When a complex of a C-on-O substitution and a Ti-on-Hf substitution (C(O)–Ti(Hf)) in monoclinic HfO2 in P21/c, #14 (charge -1, spin 1/2, on the O site with 4 Hf at a mean 2.20 Å, about C1 symmetry, nucleus: O with 3 Hf at 2.04 to 2.15 Å, 2.93 Å from the atom with the most spin) is calculated with HSE06 (remark: this charge is never the stable one), the ¹⁷O HFC principal value A_ii (lowest in magnitude) is -4.42 MHz, the intermediate-magnitude principal value of the ¹⁷O hyperfine tensor is -4.55 MHz, the principal component of A(¹⁷O) with the largest absolute value is -16.5 MHz and the core-polarization contribution to the ¹⁷O isotropic hyperfine coupling constant is 3.08 MHz.
When P63mc AlN containing 1.3×10²¹ cm⁻³ of Tl_Al substitutional defects (2.78% of Al sites) (neutral dopants on a regular lattice, r2SCAN cell of the dopant-free crystal, SOC off) is calculated with r²SCAN (remark: not checked against measurements), the E_v(doped) − E_v(undoped) for the lowest sublevel of the split edge is -0.492 eV, the spectral weight (SW) of the lowest of the levels split from the top of the valence band is 13 %, the doping shift ΔE_v of the second-lowest-energy component of the split VB edge is 0.041 eV and the spectral weight (SW) of the second lowest of the levels split from the top of the valence band is 83 %.
We ran r²SCAN on an O atom (bonded to 4 In; 2.91 Å from the defect) at an O vacancy holding one H (charge +1; as H on metal; the missing O was bonded to 3 In and 1 Ga; nearest metals In at 2.0 Å, In at 2.4 Å, Ga at 2.5 Å, In at 2.6 Å and In at 2.8 Å) in amorphous oxide of In and Ga in the atomic ratio 3:1 (remark: such values missed their lab check; a learned potential made the glass; includes a lasting rearrangement of the glass) and found that its ¹⁷O quadrupolar coupling constant C_Q is 2.88 MHz and its asymmetry η_Q of the quadrupole coupling tensor is 0.56.
When the reaction O-H* + O-Ta(NMe2)4* → (O)2Ta(NMe2)3* + HNMe2 (later ligand exchange; following O-H* + Ta(NMe2)5 → O-Ta(NMe2)4* + HNMe2; the grafted Ta is bonded to one O of the surface) on hydroxylated α-phase Al2O3(0001) at 15.3 bridging OH per nm² (periodic cell with a 1.37 nm² cross section) is calculated with transition-state theory on RPBE//r²SCAN+rVV10 (remark: r2SCAN+rVV10 missed its lab check on barriers; a lower path may exist), the log₁₀ k at 100 °C (barrier crossing, k in s⁻¹) is 1.1, the log₁₀ k at 200 °C (barrier crossing, k in s⁻¹) is 3.6, the log₁₀ k at 300 °C (barrier crossing, k in s⁻¹) is 5.3 and the log₁₀ k at 400 °C (barrier crossing, k in s⁻¹) is 6.4.
We ran RPBE on a Ga dangling-bond centre with two As and one O neighbours near the interface of Al2O3 and cation-terminated In0.5Ga0.5As(001) (0.5 Å into the In0.5Ga0.5As from interface 1, the upper cation-terminated (001) face of In0.5Ga0.5As against Al2O3, total charge 0, reaction: among the atoms of Ga• + NH3, a step that breaks N-H and forms Ga-H and Al-O) (remark: one path at one site in one model; a more direct path may be much lower; not checked against measurements) and found that its ΔE_TS vs. DB⁰ + NH3(g) is 1.83 eV.
When an O atom (bonded to 3 In and 1 Ga; 2.94 Å from the defect) at an O vacancy holding two H (charge 0; as two H on metals; the missing O was bonded to 3 In and 1 Ga; nearest metals Ga at 1.8 Å, In at 2.3 Å, In at 2.4 Å, In at 2.5 Å and In at 3.6 Å) in amorphous In-Ga-Zn oxide (In:Ga:Zn = 10:1:1) is calculated with LAK on r²SCAN geometries (remark: such values missed their lab check; a learned potential made the glass; includes a lasting rearrangement of the glass), the ¹⁷O quadrupolar coupling constant C_Q is -2.45 MHz.
We ran r²SCAN+rVV10 on rev-vdW-DF2 geometries on an ordered monolayer of the silanetriol C4H12O3Si (O-H* + R-Si(OH)3 → O-Si(OH)2R* + H2O, R = butyl) on Si(111), with one OH on each top Si atom (3.13 molecules per nm², 2 per cell) (remark: this kind of calculation missed its lab check; such changes were mostly too negative; the silanes aren't cross-linked) and found that its Φ_coated − Φ_uncoated (step in E_vac at zero band bending) is 0.77 eV.
When the bound Cl–vacancy pair, with the vacancy on the Ni site, in trigonal Al3Ni2 in P-3m1, #164 (Cl coordinated by 4 Al, vacancy formation energy included, Cl from HCl releasing H2, removed Ni referenced to elemental Ni) is calculated with r²SCAN (remark: not checked against measurements), the solution energy E_sol excluding zero-point energy is 3.61 eV and the zero-point-corrected energy of solution ΔE_sol is 3.60 eV.
We ran ωB97X-D3(BJ) on the transition state of the gas-phase protolysis Sn(CH3)4 + CH3CH2OH → Sn(CH3CH2O)(CH3)3 + CH4 (singlet path) and found that its r_Sn–C (breaking bond) is 2.53 Å, its Mayer bond order (MBO) of the Sn–C bond being broken is 0.54, its r_H–O (breaking bond) is 1.17 Å, its Mayer bond order (MBO) of the H–O bond being broken is 0.49, its incipient Sn–O bond distance is 2.23 Å and its Mayer bond order of the forming Sn-O bond is 0.41.
When a Pca2_1 ZrO2 (111) slab in vacuum (6 cation layers) (polar axis c, with 1 × (OH⁻ added on the positive face and H⁺ added on the negative face), doped with 1 Ti for Zr per 46 Å² cell, dopants in the outermost cation layer at the polarization's positive face) is calculated with LDA on r²SCAN+rVV10 geometries (remark: not checked against measurements; sensitive to the arrangement of H), the ΔE_vac(doped) − ΔE_vac(undoped) with ΔE_vac taken as positive minus negative polar face is 0.11 eV.
We ran ωB97M-V/SMD//B3LYP-D4 on the aqueous oxidation of the Si-H bond of Si(CH3)3-H (a cluster model of hydrogen-rich SiC or SiCO) by peracetic acid (oxidation in a single elementary step, 1 molar etchant, 3 more waters included explicitly) (remark: this method missed its lab check; probably too high, as this functional overestimates saddles with a long O-O bond) and found that its ΔG‡ vs separated reactants (Si–O and H–O formation, Si–H and O–O cleavage, transfer of 2 H, 25 °C) is 128.0 kJ mol⁻¹.
When layered hexagonal GaN co-doped with 2.08 cat% Li and 4.17 cat% Hf, held flat (unstressed, disorder represented by a single Ga45Hf2LiN48 quasirandom cell) is calculated with PBEsol (remark: not checked against measurements), the lattice constant a is 3.326 Å and the unit-cell dimension along the c axis is 4.712 Å.
We ran HSE06 on phosphorus on the silicon site near the Si4O5N2/silicon(001) interface (at a depth of 1.6 Å in amorphous Si4O5N2 from interface 2, with 1 N and 3 O nearest neighbors) (remark: one site in one model; one charge is only metastable; includes a wider rearrangement of the stack; this method missed its lab check) and found that its vertical CTL (-1 → 0) referenced to the Si VBM is 1.08 eV, its E_rel (q: -1 → 0, after the vertical transition) is 0.30 eV and its 1D configuration coordinate offset ΔQ, charge states 0/-1 is 2.4 amu^½ Å.
When Al(CH3CH(CH2)CH3)Cp adsorbed on Al-terminated D023-ZrAl3(110) is calculated with rev-vdW-DF2 (remark: some starts fell apart, so it may be short-lived), the Bader net charge Q_ads is -0.48 e, the adsorption-induced work function change at a coverage of one adsorbate per 2.45 nm² is -0.22 eV and the harmonic ν_max of the adsorbate is 3138 cm-1.
We ran r²SCAN on r²SCAN+rVV10 geometries on a Cl atom (bonded to Hf, and to Si of the surface; one of 2 alike) of intact adsorbed HfCl4 on bare 4H-SiC(11-20) (0.93 nm⁻² coverage) and found that its ground-state Bader charge of Cl is -0.71 e, its q_Bader(Cl) with the core hole (hole charge included) is -0.03 e and its adsorbate's uptake of Bader electrons in response to core ionisation (overstates the charge transfer) is 0.22.
When a Zn atom (bonded to 5 O; 3.19 Å from the defect) at interstitial H (charge -1; as H on metal; nearest metals Ga at 1.7 Å, Ga at 1.8 Å, Ga at 2.7 Å, Ga at 2.9 Å and Zn at 3.2 Å) in amorphous mixed oxide of indium, gallium and zinc in the atomic proportions 1:4:1 is calculated with r²SCAN (remark: such values missed their lab check; a learned potential made the glass; usually not the lowest form at this charge), the zinc-67 quadrupolar coupling C_Q is 16.0 MHz and the asymmetry η_Q of the quadrupole coupling tensor is 0.75.
When Ti in solid solution in cubic RuSi in Pm-3m, #221 (rich limits from the elemental reference phases or the onset of spontaneous vacancy formation, neglecting secondary compound phases) is calculated with RPBE on r²SCAN geometries (remark: the same calculation in r2SCAN missed its lab check), the Q (V_Si mechanism, equilibrium, Ru-rich, from the most stable site) is 3.45 eV and the Q (V_Si mechanism, equilibrium, Si-rich, from the most stable site) is 3.92 eV.
When the band of the symmetric C-H stretch of CH3 bonded to N (2 modes per cell) at the reacting site after the step SiMe3* → SiMe2* + Me* (earlier: SiMe3(NMe2) dissociates at its bond to NMe2) on clean Al(111) surface (lateral cell size 1.1 nm²) is calculated with PBEsol (remark: the product may have lower forms), the average length of the stretching bonds is 1.108 Å.
When the dissociation of adsorbed CH3CH2I to adsorbed CH2CH2I and H on Ir(111) with 3.1 preadsorbed acetylacetonate ligands per nm² (1.61 nm² cell, acac: acetylacetonate) is calculated with harmonic transition-state theory on RPBE//rev-vdW-DF2 (remark: the layer has a lower arrangement that the search missed; the barrier may be too high, as the path starts above the reactants' lowest state; the layer rearranges into a higher form than its reference, and a lower one may exist; the search may have missed a lower arrangement of the layer), the log10 of the unblocked reaction probability per gas-surface encounter at 300 °C (no blocking by the layer) is -25.7.
When a complex of a Li-on-Zn substitution and a Li-on-Zn substitution (Li(Zn)–Li(Zn)) in monoclinic ZnGaInO4 in P2/m, #10 (ordered cation arrangement, net magnetization 1 μB (q = -1), 0 μB (q = -2)) is calculated with DD-r²SCAN (remark: the pair isn't bound at some charges; from an extrapolated curve; such values missed their lab check), the lattice relaxation energy in charge state -1, starting from the relaxed structure of charge state -2 is 1.61 eV and the Huang–Rhys factor in charge state -1, starting from the geometry of charge state -2 is 59.
When the reaction Co(iPr-dad)2(g) + Al(CH3CH(CH2)CH3)3(g) → CoAl(s) + 3 CH3C(CH2)CH3(g) + 4 CH3CCH(g) + 4 HCN(g) + 15/2 H2(g) (iPr-dad: 1,4-diisopropyl-1,4-diazabutadiene) is calculated with optB88-vdW//rev-vdW-DF2 (remark: this method missed its lab check, putting depositions too far uphill), the ΔE_el for the reaction is 16.84 eV, the reaction Gibbs energy at 200 °C with all gaseous species at partial pressures of 1 bar is 2.48 eV, the reaction Gibbs energy at 300 °C with all gaseous species at partial pressures of 1 bar is -0.01 eV and the reaction Gibbs energy at 400 °C with all gaseous species at partial pressures of 1 bar is -2.51 eV.
We ran HSE06 on N on Si's site near the interface of SiO2 on Si(001) (model 2) (depth in Si = 3.1 Å, relative to interface 1) (remark: one site in one model; this method missed its lab check) and found that its Fermi energy relative to the Si VBM at which charge states +1 and 0 are equally stable is 0.18 eV and its Fermi energy relative to the Si VBM at which charge states 0 and -1 are equally stable is 0.89 eV.
When interstitial N at the coincidence interface of Al3Sc(111) with N-terminated wurtzite AlN(000-1) (lowest-energy interstitial site, 1 solute per 1.16 nm², 4:13 surface-cell coincidence, twist 13.9°, AlN strain 3.2% and 3.2%) is calculated with r²SCAN (remark: not checked against measurements; an idealized interface, with no sites tried inside the AlN), the E_seg relative to a bulk Al3Sc interstitial site (negative = bound) is -1.56 eV.
When C replacing O near the interface of an amorphous HfO2 layer on amorphous InGa3Zn2O8 (at a depth of 6.8 Å in amorphous InGa3Zn2O8 from interface 2) is calculated with r²SCAN (remark: one site in one model; one charge is only metastable; the glass itself may hold the carrier; the same calculation in HSE06 missed its lab check), the thermodynamic charge-state transition energy (0/-1) measured from the valence band top of amorphous InGa3Zn2O8 is 1.98 eV.